lanthanum gold zinc antimonide La2Au3Zn3Sb2 (space group P-4m2) | DFT-r2SCAN | volume 23 Å³ per atom
Lu2MnPt2 intermetallic (space group P4/mbm) | DFT-r2SCAN | density 13.07 g/cm³ | energy above competing phases 64 meV/atom | cohesive energy 5.69 eV/atom | states at Fermi level 0.51 per eV per atom
rubidium sodium copper oxide RbNaCu2O4 (space group Pmmn) | r²SCAN+rVV10, harmonic | lowest optical phonon at Γ (negative if imaginary) by r2SCAN 41 cm⁻¹ | highest phonon at Γ without the LO shift by r2SCAN 721 cm⁻¹ | lowest phonon among the waves that double the cell (negative if imaginary) by r2SCAN 22 cm⁻¹ | most imaginary phonon (negative, or 0 if there is none) by r2SCAN 0 cm⁻¹ | top of the phonon spectrum by r2SCAN 736 cm⁻¹ | mean phonon frequency by r2SCAN 324 cm⁻¹
lutetium copper beryllium sulfide LuCuBeS3 (space group Cmc21) | DFT-r2SCAN | density 5.11 g/cm³ | energy above competing phases 94 meV/atom | cohesive energy 4.83 eV/atom